| formula | case | theory | remark | ⁶⁹Ga isotropic hyperfine coupling [MHz] | ⁶⁹Ga anisotropic hyperfine parameter b (A∥ = a + 2b) [MHz] |
|---|---|---|---|---|---|
| α-GaN | missing gallium atom, charge -1, spin 1, about Cs symmetry, nucleus: Ga with 4 N at 1.92 to 1.95 Å, 1.92 Å from the atom with the most spin, mean of 4 alike | DFT-HSE06 | the isotropic part lacks core polarization | -51.0 | 0.48 |